First-principles data

- Bi2MnHo6 (space group P-62m): r2SCAN+rVV10 mean Bader effective charge QB of Ho 1.05 e, mean Bader effective charge QB of Mn -2.40 e, mean Bader effective charge QB of Bi -1.95 e
- Gd5Si4 (space group Pnma): r²SCAN mean Bader effective charge QB of Gd 1.34 e, mean Bader effective charge QB of Si -1.68 e
- Pb2IF3 (space group Cmcm): r²SCAN mean Bader effective charge QB of Pb 1.48 e, mean Bader effective charge QB of I -0.67 e, mean Bader effective charge QB of F -0.77 e
- C4H10Cl4O2W (space group Cc): r2SCAN+rVV10 mean Bader effective charge QB of W 2.15 e, mean Bader effective charge QB of H 0.08 e, mean Bader effective charge QB of C 0.39 e, mean Bader effective charge QB of O -1.12 e, mean Bader effective charge QB of Cl -0.58 e
- RbTe2O6 (space group Fd-3m): r²SCAN mean Bader effective charge QB of Rb 0.92 e, mean Bader effective charge QB of Te 3.22 e, mean Bader effective charge QB of O -1.23 e
- Ga7Zn5La (space group Imm2): r²SCAN mean Bader effective charge QB of La 1.40 e, mean Bader effective charge QB of Zn -0.04 e, mean Bader effective charge QB of Ga -0.17 e
- In5GaCl8 (space group F-43m): r2SCAN+rVV10 mean Bader effective charge QB of In 0.79 e, mean Bader effective charge QB of Ga 1.64 e, mean Bader effective charge QB of Cl -0.70 e
- CaAu2GaAl (space group P4/nmm): r²SCAN mean Bader effective charge QB of Ca 1.45 e, mean Bader effective charge QB of Au -1.73 e, mean Bader effective charge QB of Ga 0.33 e, mean Bader effective charge QB of Al 1.66 e
- Ca2Pd6B (space group Fm-3m): r²SCAN mean Bader effective charge QB of Ca 1.35 e, mean Bader effective charge QB of Pd -0.48 e, mean Bader effective charge QB of B 0.21 e
- InPdIrSc (space group F-43m): r²SCAN mean Bader effective charge QB of Sc 1.64 e, mean Bader effective charge QB of Ir -1.49 e, mean Bader effective charge QB of Pd -0.73 e, mean Bader effective charge QB of In 0.58 e
- AlZr2C MAX phase: r²SCAN mean Bader effective charge QB of Zr 1.58 e, mean Bader effective charge QB of Al -0.96 e, mean Bader effective charge QB of C -2.19 e
- AgPd6Mo2 (space group P-6m2): r²SCAN mean Bader effective charge QB of Mo 0.61 e, mean Bader effective charge QB of Pd -0.22 e, mean Bader effective charge QB of Ag 0.12 e
- PdTi4 (space group I4/mmm): r²SCAN mean Bader effective charge QB of Ti 0.40 e, mean Bader effective charge QB of Pd -1.60 e
- Ni2Ta3Si (space group Fd-3m): r²SCAN mean Bader effective charge QB of Ta 0.66 e, mean Bader effective charge QB of Ni -0.79 e, mean Bader effective charge QB of Si -0.39 e
- AgIn5S8 (space group P-42m): r2SCAN+rVV10 mean Bader effective charge QB of Ag 0.39 e, mean Bader effective charge QB of In 1.32 e, mean Bader effective charge QB of S -0.87 e
- Zn2Ir3Ti2 (space group C2/m): r²SCAN mean Bader effective charge QB of Ti 1.58 e, mean Bader effective charge QB of Ir -1.23 e, mean Bader effective charge QB of Zn 0.26 e
- TiSr2F7 (space group P2_1/c): r2SCAN+U mean Bader effective charge QB of Sr 1.74 e, mean Bader effective charge QB of Ti 2.20 e, mean Bader effective charge QB of F -0.81 e
- MgNi2Ir (space group Cmmm): r²SCAN mean Bader effective charge QB of Mg 1.58 e, mean Bader effective charge QB of Ni -0.37 e, mean Bader effective charge QB of Ir -0.84 e
- Fe5Zn2B2 (space group Cmce): r²SCAN mean Bader effective charge QB of Fe 0.30 e, mean Bader effective charge QB of Zn -0.08 e, mean Bader effective charge QB of B -0.68 e
- CsFeAsF6 (space group C2): r2SCAN+U mean Bader effective charge QB of Cs 0.95 e, mean Bader effective charge QB of Fe 1.57 e, mean Bader effective charge QB of As 2.06 e, mean Bader effective charge QB of F -0.76 e
- Pu2AsO2 (space group P-3m1): r²SCAN mean Bader effective charge QB of Pu 1.98 e, mean Bader effective charge QB of As -1.35 e, mean Bader effective charge QB of O -1.31 e
- SrLaI4 (space group C2/c): r2SCAN+rVV10 mean Bader effective charge QB of Sr 1.56 e, mean Bader effective charge QB of La 1.40 e, mean Bader effective charge QB of I -0.74 e
- ordered BaGa2Sn0.5Ge1.5 (space group P-4m2): r²SCAN mean Bader effective charge QB of Ba 1.27 e, mean Bader effective charge QB of Ga -0.06 e, mean Bader effective charge QB of Sn -0.34 e, mean Bader effective charge QB of Ge -0.65 e
- Rh3Si2 (space group P-3m1): r²SCAN mean Bader effective charge QB of Rh -0.70 e, mean Bader effective charge QB of Si 1.05 e
- GeNb3O6 (space group P63/mcm): r²SCAN mean Bader effective charge QB of Ge 1.37 e, mean Bader effective charge QB of Nb 1.96 e, mean Bader effective charge QB of O -1.21 e
- GaCuPtMn (space group F-43m): r²SCAN mean Bader effective charge QB of Mn 0.88 e, mean Bader effective charge QB of Pt -1.34 e, mean Bader effective charge QB of Cu -0.03 e, mean Bader effective charge QB of Ga 0.50 e
- maricite FeNaPO4: r2SCAN+U mean Bader effective charge QB of Na 0.89 e, mean Bader effective charge QB of Fe 1.48 e, mean Bader effective charge QB of P 3.86 e, mean Bader effective charge QB of O -1.56 e
- In2La3Ge (space group P-3m1): r²SCAN mean Bader effective charge QB of La 1.23 e, mean Bader effective charge QB of In -1.01 e, mean Bader effective charge QB of Ge -1.66 e
- SnNi2Ce2 (space group Immm): r²SCAN mean Bader effective charge QB of Ce 1.25 e, mean Bader effective charge QB of Ni -0.81 e, mean Bader effective charge QB of Sn -0.88 e
- Pb2TiO4 (space group Pnma): r²SCAN mean Bader effective charge QB of Pb 1.41 e, mean Bader effective charge QB of Ti 2.16 e, mean Bader effective charge QB of O -1.25 e
- GeIrS4 (space group C2/m): r2SCAN+rVV10 mean Bader effective charge QB of Ge 1.33 e, mean Bader effective charge QB of Ir 0.67 e, mean Bader effective charge QB of S -0.50 e
- Tl2SbF5 (space group Cmcm): r2SCAN+rVV10 mean Bader effective charge QB of Tl 0.89 e, mean Bader effective charge QB of Sb 2.18 e, mean Bader effective charge QB of F -0.79 e